*CCHCHCHC(C)CHC → *CCHC(C)CHCHCC + *H on CO*-precovered Ru(0001), 3.9 CO* nm⁻², simulation cell of 1.02 nm² in the surface plane
functional: optB88-vdW//rev-vdW-DF2
remark: not checked against measurements
Δ_rE for separately adsorbed species: 0.64 eV